Simulation summary

According to hybrid DFT (HSE06), a Mn atom occupying a Hf lattice site in tetragonal HfSiO4 (I41/amd) (charge -1, spin 2, about C2v symmetry, nucleus: O with 1 Si at 1.64 Å, 1 Mn at 1.97 Å and 1 Hf at 2.28 Å, 1.97 Å from the atom with the most spin, mean of 2 alike) has a ¹⁷O hyperfine coupling (Axx + Ayy + Azz)/3 of 4.22 MHz, an electron–nuclear dipolar coupling constant T for ¹⁷O (A∥ = A_iso + 2T) of 1.32 MHz, a net unpaired spin inside the atomic Voronoi polyhedron of -0.009 electrons, a s-orbital spin population in the atom's PAW sphere of -0.003 electrons and a p-orbital spin population in the atom's PAW sphere of -0.021 electrons.